* (CH3)2NNH2-based thermal ALD of iridium on Ir(111) from the acetylacetonate precursor Ir(C2H4)2(acac), doses: 10 Pa for 2 s then 100 Pa for 10 s, with 5 s purges, acac: acetylacetonate: a mean-field microkinetic model on rev-vdW-DF2 (worse than guessing on published processes) (remark: this model missed its lab check; the model has no sink for the precursor's carbon, so any that stays limits growth; self-limited growth, with solid C favoured) net growth per cycle (GPC) of Ir at 200 °C 0.27 atoms/nm², net growth per cycle (GPC) of Ir at 300 °C 2.6 atoms/nm², net growth per cycle (GPC) of Ir at 400 °C 2.9 atoms/nm²